Simulation summary

DFT-HSE06 gives a normal As-As bond close to the interface between Al₂O₃ and the As-terminated In₀.₅Ga₀.₅As(001) surface (1.2 Å into the In0.5Ga0.5As from interface 1, the upper As-terminated (001) face of In0.5Ga0.5As against Al2O3, total charge 0, reaction: among the atoms of As-As + HCl, a step that breaks As-As and As-H and forms As-As and As-H) (remark: one path at one site in one model; not checked against measurements) an energy of the initial state relative to the neutral site alone and HCl in the gas of -0.63 eV and an energy of the final state relative to the neutral site alone and HCl in the gas of -1.39 eV.